Simulation summary

Be3B14 (R3m) by r2SCAN meta-GGA => ρ 2.46 g/cm3, signed distance to the hull of all other phases (positive above) 89 meV per atom, cohesive energy per atom 5.77 eV atom⁻¹, Fermi-level density of states 0.14 per eV per atom
RbAl2TaTe6 (P1) by r2SCAN+rVV10 => ρ 5.03 g/cm3, signed distance to the hull of all other phases (positive above) 116 meV per atom, cohesive energy per atom 3.70 eV atom⁻¹